DFT results

## cubic SnSi in F4̄3m, carriers: both
PBEsol, with the gap widened to HSE06's results
electronic permittivity with the gap widened to HSE06's: 15.1
static permittivity with the gap widened to HSE06's: 15.3

## zinc-blende AlAs in F-43m
r²SCAN+rVV10 results
shear modulus: 45 GPa
Young's modulus: 112 GPa
lab value: shear modulus = 42.4 GPa, Young's modulus = 116 GPa

## Mg3Te2I2 in P-3m1
r²SCAN+rVV10 results
shear modulus: 15 GPa
Young's modulus: 38 GPa

## rhombohedral GeSiB₃₁As₃₁ in R3m
HSE06 results
density: 5.19 g/cm³
energy above competing phases: 45 meV/atom

## trigonal calcium metaniobate in P3̄
r2SCAN results
density: 4.46 g/cm³
cohesive energy: 6.63 eV/atom
lab value: CaNb2O6 (orthorhombic, Pbcn): density = 4.7 g/cm³ (single crystal, directly measured, not X-ray, direct density measurement)

## monoclinic BaW₂O₆ in C2/m
Boltzmann equation in r²SCAN+U results
remark: without scattering by spins
ratio of the best direction's lattice thermal conductivity to the worst's at 300 K by the Boltzmann equation in r2SCAN+U: 2.01
lattice thermal conductivity in its worst direction at 300 K by the Boltzmann equation in r2SCAN+U: 2.17 W/(m K)
mean lattice thermal conductivity at 300 K by the Boltzmann equation in r2SCAN+U: 3.54 W/(m K)

## rhombohedral CaSn₃S₄ in R3̄m
r2SCAN results
remark: without LO-TO splitting
highest zone-center phonon frequency: 263 cm⁻¹

## brownmillerite C2A
r2SCAN results
net magnetic moment: 0.0 μB per atom

## orthorhombic Zr₂TiS₃Cl₃ in Pmmn
r²SCAN+rVV10 results
formation energy: -1.9 eV per atom

## rhombohedral KHoS₂ in R3̄m, carriers: electrons
full matrix elements in PBEsol, on HSE06's bands results
electron mobility from full matrix elements: 46 cm²/(V s)

## monoclinic KNa₂AgAu₂Se₃ in C2/m
r²SCANh, of the electrons alone, at long wavelengths results
birefringence: 0.541
refractive index: 2.118

## hexagonal Hf₃Ti₂TaN₆ in P6₃/mmc
r2SCAN results
shear modulus: 169 GPa
Young's modulus: 423 GPa

## rhombohedral YAg₃Pd₃O₈ in R3̄m
r²SCAN+rVV10 results
bulk modulus: 136 GPa

## trigonal BiAlTeO₆ in P312, temperature: 300
Boltzmann equation in PET-MAD, on a structure that the potential relaxed and DFT didn't results
share of the lattice thermal conductivity that is tunnelling between modes at 300 K by the Boltzmann equation in a learned potential: 3.02 %
share of the heat-carrying phonons' scattering that is by four-phonon collisions at 300 K by the Boltzmann equation in a learned potential: 6.3 %
free path beyond which half of the heat is carried at 300 K by the Boltzmann equation in a learned potential: 20.1 nm
lattice thermal conductivity along a at 300 K by the Boltzmann equation in a learned potential: 7.31 W/(m K)
lattice thermal conductivity along b at 300 K by the Boltzmann equation in a learned potential: 7.31 W/(m K)
lattice thermal conductivity along c at 300 K by the Boltzmann equation in a learned potential: 4.96 W/(m K)

## tetragonal Cu₂InBSe₄ in I4̄
Boltzmann equation in r²SCAN results
share of the lattice thermal conductivity that is tunnelling between modes at 300 K by the Boltzmann equation in r2SCAN: 4.15 %
ratio of the best direction's lattice thermal conductivity to the worst's at 300 K by the Boltzmann equation in r2SCAN: 1.03
lattice thermal conductivity in its worst direction at 300 K by the Boltzmann equation in r2SCAN: 3.23 W/(m K)
mean width of the phonons, as a share of their frequency, at 300 K by the Boltzmann equation in r2SCAN: 3.09 %
mean lattice thermal conductivity at 300 K by the Boltzmann equation in r2SCAN: 3.30 W/(m K)

## trigonal CuScTe₂ in P3m1
HSE06 results
calculated least direct gap: 1.48 eV
calculated band gap with spin-orbit coupling: 0.57 eV